Simulation summary

r2SCAN+rVV10//rev-vdW-DF2 predicts that the reaction RuCp2(g) + 6 O3(g) → Ru(s) + 8 CO2(g) + 2 CO(g) + 5 H2(g) (remark: this method missed its lab check, putting depositions too far uphill) has an electronic contribution to the reaction energy of -44.17 eV, a reaction free energy at 200 °C with each gas at 1 bar of -49.94 eV, a reaction free energy at 300 °C with each gas at 1 bar of -51.00 eV and a reaction free energy at 400 °C with each gas at 1 bar of -52.07 eV. RPBE//rev-vdW-DF2 predicts that the overall reaction MoCl5 (g) + 5 SiH(CH3)3 (g) → Mo (s) + 5 SiCl(CH3)3 (g) + 5/2 H2 (g) (remark: this method missed its lab check, putting depositions too far uphill) has an electronic contribution to the reaction energy of -3.98 eV, a reaction free energy at 200 °C with each gas at 1 bar of -4.64 eV, a reaction free energy at 300 °C with each gas at 1 bar of -4.77 eV and a reaction free energy at 400 °C with each gas at 1 bar of -4.89 eV. rev-vdW-DF2 gives the reaction TiBr4(g) + 4 SiH2Cl2(g) → TiSi2(s) + 2 SiBr2(g) + 8 HCl(g), per TiBr4 consumed (remark: this method missed its lab check, putting depositions too far uphill) an electronic contribution to the reaction energy of 8.73 eV, a reaction free energy at 200 °C with each gas at 1 bar of 5.39 eV, a reaction free energy at 300 °C with each gas at 1 bar of 4.75 eV and a reaction free energy at 400 °C with each gas at 1 bar of 4.10 eV. optB88-vdW//rev-vdW-DF2 gives the reaction Rh(acac)(CO)2(g) + 21/2 O3(g) → Rh(s) + 4 CO2(g) + 3 CO(g) + 21/2 O2(g) + 7/2 H2O(g) (acac: acetylacetonate) (remark: this method missed its lab check, putting depositions too far uphill) an electronic contribution to the reaction energy of -33.33 eV, a reaction free energy at 200 °C with each gas at 1 bar of -39.93 eV, a reaction free energy at 300 °C with each gas at 1 bar of -41.29 eV and a reaction free energy at 400 °C with each gas at 1 bar of -42.63 eV. r2SCAN+rVV10//rev-vdW-DF2 predicts that the reaction 3 Mo(C6H6)2(g) + 1/3 Si3H8(g) → Mo3Si(s) + 6 C6H6(g) + 4/3 H2(g) (remark: this method missed its lab check, putting depositions too far uphill) has an electronic contribution to the reaction energy of -6.05 eV, a reaction free energy at 200 °C with each gas at 1 bar of -8.83 eV, a reaction free energy at 300 °C with each gas at 1 bar of -9.40 eV and a reaction free energy at 400 °C with each gas at 1 bar of -9.97 eV. RPBE//rev-vdW-DF2 gives the reaction Ir(C2H4)2Cp(g) + 49/2 H2O2(g) → Ir(s) + 9 CO2(g) + 31 H2O(g) (remark: this method missed its lab check, putting depositions too far uphill) an electronic contribution to the reaction energy of -79.06 eV, a reaction free energy at 200 °C with each gas at 1 bar of -88.80 eV, a reaction free energy at 300 °C with each gas at 1 bar of -90.73 eV and a reaction free energy at 400 °C with each gas at 1 bar of -92.61 eV. optB88-vdW//rev-vdW-DF2 predicts that the reaction 14 Al(CH3)2Cl(g) + TiI4(g) → Al3Ti(s) + 7 Al(CH3)Cl2(g) + 4 AlI(g) + 21 CH3(g) (remark: this method missed its lab check, putting depositions too far uphill) has an electronic contribution to the reaction energy of 43.60 eV, a reaction free energy at 200 °C with each gas at 1 bar of 31.05 eV, a reaction free energy at 300 °C with each gas at 1 bar of 28.85 eV and a reaction free energy at 400 °C with each gas at 1 bar of 26.66 eV. rev-vdW-DF2 predicts that the reaction IrCp(CO)2(g) → Ir(s) + 19/4 C(s) + CO2(g) + 5/4 CH4(g) (remark: this method missed its lab check, putting depositions too far uphill) has an electronic contribution to the reaction energy of -3.67 eV, a reaction free energy at 200 °C with each gas at 1 bar of -4.13 eV, a reaction free energy at 300 °C with each gas at 1 bar of -4.22 eV and a reaction free energy at 400 °C with each gas at 1 bar of -4.30 eV. RPBE//rev-vdW-DF2 gives the reaction NbCl5(g) + 13/2 SiH3Cl(g) → NbSi2(s) + 5/4 SiCl4(g) + 13/4 SiH2Cl2(g) + 13/2 H2(g) (remark: this method missed its lab check, putting depositions too far uphill) an electronic contribution to the reaction energy of -1.94 eV, a reaction free energy at 200 °C with each gas at 1 bar of -3.53 eV, a reaction free energy at 300 °C with each gas at 1 bar of -3.83 eV and a reaction free energy at 400 °C with each gas at 1 bar of -4.13 eV. rev-vdW-DF2 gives the reaction Mo((CH3)3CN)2(N(CH3)2)2(g) + Si2H6(g) → MoSi2(s) + (CH3)3CNH2(g) + CH3C(CH2)CH3(g) + 2 CH3NCH2(g) + 2 H2(g) + NH3(g) (remark: this method missed its lab check, putting depositions too far uphill) an electronic contribution to the reaction energy of -0.34 eV, a reaction free energy at 200 °C with each gas at 1 bar of -3.70 eV, a reaction free energy at 300 °C with each gas at 1 bar of -4.37 eV and a reaction free energy at 400 °C with each gas at 1 bar of -5.03 eV. rev-vdW-DF2 gives the reaction 2 TaCl5(g) + 13/2 [AlH(CH3)2]2(g) → Ta2Al(s) + 5 Al(CH3)3(g) + 4 Al(CH3)2Cl(g) + 3 Al(CH3)Cl2(g) + 13/2 H2(g) (remark: this method missed its lab check, putting depositions too far uphill) an electronic contribution to the reaction energy of 0.01 eV, a reaction free energy at 200 °C with each gas at 1 bar of -7.57 eV, a reaction free energy at 300 °C with each gas at 1 bar of -9.04 eV and a reaction free energy at 400 °C with each gas at 1 bar of -10.50 eV. rev-vdW-DF2 gives the reaction IrCp(CO)2(g) + 2 Al(C2H5)3(g) → IrAl(s) + AlCp(g) + 3 C2H4(g) + 3 C2H6(g) + 2 CO(g) (remark: this method missed its lab check, putting depositions too far uphill) an electronic contribution to the reaction energy of 0.43 eV, a reaction free energy at 200 °C with each gas at 1 bar of -3.48 eV, a reaction free energy at 300 °C with each gas at 1 bar of -4.24 eV and a reaction free energy at 400 °C with each gas at 1 bar of -4.97 eV. optB88-vdW//rev-vdW-DF2 gives the reaction Co(iPr-dad)2(g) + SiH4(g) → CoSi(s) + 2 CH3CH(CH3)NCCHNC(CH3)CH3(g) + 4 H2(g) (iPr-dad: 1,4-diisopropyl-1,4-diazabutadiene) (remark: this method missed its lab check, putting depositions too far uphill) an electronic contribution to the reaction energy of 2.66 eV, a reaction free energy at 200 °C with each gas at 1 bar of -0.82 eV, a reaction free energy at 300 °C with each gas at 1 bar of -1.42 eV and a reaction free energy at 400 °C with each gas at 1 bar of -2.03 eV. r2SCAN+rVV10//rev-vdW-DF2 predicts that the reaction Ni(EtCp)2(g) + 6 SiH2Cl2(g) → NiSi2(s) + 2 cyclo[C(CCH2)CHCHCHCH](g) + 4 SiHCl3(g) + 7 H2(g) (remark: this method missed its lab check, putting depositions too far uphill) has an electronic contribution to the reaction energy of 4.60 eV, a reaction free energy at 200 °C with each gas at 1 bar of 0.35 eV, a reaction free energy at 300 °C with each gas at 1 bar of -0.35 eV and a reaction free energy at 400 °C with each gas at 1 bar of -1.06 eV. optB88-vdW//rev-vdW-DF2 gives the reaction 1/4 [CuCl]4(g) + 1/2 H2(g) → Cu(s) + HCl(g) (remark: this method missed its lab check, putting depositions too far uphill) an electronic contribution to the reaction energy of -0.07 eV, a reaction free energy at 200 °C with each gas at 1 bar of -0.18 eV, a reaction free energy at 300 °C with each gas at 1 bar of -0.20 eV and a reaction free energy at 400 °C with each gas at 1 bar of -0.22 eV. rev-vdW-DF2 gives the reaction Ru(EtCp)2(g) + Al(CH3)3(g) → RuAl(s) + 2.12 cyclo[C(CHCH3)CHCHCHCH](g) + 7/10 H2(g) + 2.16 CH4(g) (remark: this method missed its lab check, putting depositions too far uphill) an electronic contribution to the reaction energy of 0.16 eV, a reaction free energy at 200 °C with each gas at 1 bar of -1.94 eV, a reaction free energy at 300 °C with each gas at 1 bar of -2.33 eV and a reaction free energy at 400 °C with each gas at 1 bar of -2.71 eV. RPBE//rev-vdW-DF2 predicts that the reaction 2 Ir(acac)(CO)2(g) + 11 AlH3(N(CH3)3)(g) → Ir2Al9(s) + 2 AlH2(acac)(g) + 11 N(CH3)3(g) + 4 CO(g) + 29/2 H2(g) (acac: acetylacetonate) (remark: this method missed its lab check, putting depositions too far uphill) has an electronic contribution to the reaction energy of -7.40 eV, a reaction free energy at 200 °C with each gas at 1 bar of -19.19 eV, a reaction free energy at 300 °C with each gas at 1 bar of -21.44 eV and a reaction free energy at 400 °C with each gas at 1 bar of -23.72 eV. optB88-vdW//rev-vdW-DF2 predicts that the reaction 1/2 [NiCl2]2(g) + H2(g) → Ni(s) + 2 HCl(g) (remark: this method missed its lab check, putting depositions too far uphill) has an electronic contribution to the reaction energy of -0.75 eV, a reaction free energy at 200 °C with each gas at 1 bar of -0.92 eV, a reaction free energy at 300 °C with each gas at 1 bar of -0.96 eV and a reaction free energy at 400 °C with each gas at 1 bar of -1.00 eV. rev-vdW-DF2 predicts that the reaction RhCp(CO)2(g) + 2 Al(CH3)3(g) → RhAl(s) + AlCp(g) + 2/3 CH2CHCCH(g) + 2 CO(g) + H2(g) + 10/3 CH4(g) (remark: this method missed its lab check, putting depositions too far uphill) has an electronic contribution to the reaction energy of 0.51 eV, a reaction free energy at 200 °C with each gas at 1 bar of -2.33 eV, a reaction free energy at 300 °C with each gas at 1 bar of -2.86 eV and a reaction free energy at 400 °C with each gas at 1 bar of -3.38 eV. RPBE//rev-vdW-DF2 gives the reaction Co(iPr-dad)2(g) + AlI3(g) + 2 H2(g) → CoAl(s) + 4 C2H4(g) + 4 HCN(g) + 3/2 I2(g) + 4 CH4(g) (iPr-dad: 1,4-diisopropyl-1,4-diazabutadiene) (remark: this method missed its lab check, putting depositions too far uphill) an electronic contribution to the reaction energy of 4.55 eV, a reaction free energy at 200 °C with each gas at 1 bar of -3.33 eV, a reaction free energy at 300 °C with each gas at 1 bar of -4.84 eV and a reaction free energy at 400 °C with each gas at 1 bar of -6.33 eV. r2SCAN+rVV10//rev-vdW-DF2 gives the reaction Ta(CH3)3Cl2(g) + 6 SiH3Cl(g) → TaSi2(s) + 3 SiH2Cl2(g) + SiCl2(g) + 9/2 H2(g) + 3 CH4(g) (remark: this method missed its lab check, putting depositions too far uphill) an electronic contribution to the reaction energy of -2.75 eV, a reaction free energy at 200 °C with each gas at 1 bar of -4.84 eV, a reaction free energy at 300 °C with each gas at 1 bar of -5.28 eV and a reaction free energy at 400 °C with each gas at 1 bar of -5.72 eV. r2SCAN+rVV10//rev-vdW-DF2 predicts that the reaction 3 Rh(C2H4)2Cp(g) + 4/3 Si3H8(g) → Rh3Si4(s) + 3 CpH(g) + 6 C2H4(g) + 23/6 H2(g) (remark: this method missed its lab check, putting depositions too far uphill) has an electronic contribution to the reaction energy of -4.70 eV, a reaction free energy at 200 °C with each gas at 1 bar of -10.29 eV, a reaction free energy at 300 °C with each gas at 1 bar of -11.38 eV and a reaction free energy at 400 °C with each gas at 1 bar of -12.46 eV. RPBE//rev-vdW-DF2 gives the reaction 2 Co(acac)2(g) + 1/2 Si2Cl6(g) + 31/2 H2(g) → Co2Si(s) + 10 C2H4(g) + 3 HCl(g) + 8 H2O(g) (acac: acetylacetonate) (remark: this method missed its lab check, putting depositions too far uphill) an electronic contribution to the reaction energy of -1.04 eV, a reaction free energy at 200 °C with each gas at 1 bar of -3.56 eV, a reaction free energy at 300 °C with each gas at 1 bar of -4.42 eV and a reaction free energy at 400 °C with each gas at 1 bar of -5.23 eV. r2SCAN+rVV10//rev-vdW-DF2 gives the reaction Ru(Me-amd)2(CO)2(g) + 1/3 Si3H8(g) → RuSi(s) + 2 CH3NCCH2(g) + 2 HCN(g) + 2 CO(g) + 13/3 H2(g) (Me-amd: N,N'-dimethylacetamidinate) (remark: this method missed its lab check, putting depositions too far uphill) an electronic contribution to the reaction energy of 8.21 eV, a reaction free energy at 200 °C with each gas at 1 bar of 1.08 eV, a reaction free energy at 300 °C with each gas at 1 bar of -0.16 eV and a reaction free energy at 400 °C with each gas at 1 bar of -1.41 eV.